We ran r2SCAN on Mg3Au4Al (P4/mmm) and found that its density of states within about 0.2 eV of the Fermi level is 0.281 states/eV per atom.
We ran TM on YCu4Al2 (I4/mmm) (remark: doubtful: it includes the strain energy of another functional's geometry) and found that its formation energy is -0.3 eV/atom.
We ran PBEsol on Pb4Sn2SeSTe4 (Cm) and found that its bulk modulus is 48 GPa.
We ran PBEsol on K2NaH2F (Cm) and found that its longitudinal speed of sound in a polycrystal is 4.649 km/s, its transverse speed of sound in a polycrystal is 2.785 km/s and its elastic Debye temperature is 348.7 K.
When MoAl5 (Amm2) is calculated with HSE03, the calculated band gap is 0.0 eV.
When Sc2SnTe4 (Cmmm) is calculated with PET-OMat-S (machine-learned potential), the lowest optical phonon at the zone centre (negative if imaginary) is 51.74 cm⁻¹.
When Sr5MgSe4S2 (C2/m) is calculated with PBEsol (remark: doubtful: the cell and its end members may not have kept one structure), the energy of mixing from Sr5MgS6 and Sr5MgSe6 in the C2/m structure is 7.146 meV/atom.
When Ir2PtNi (Pmmm) is calculated with vdW-DF-C09, the formation energy is 0.1 eV/atom.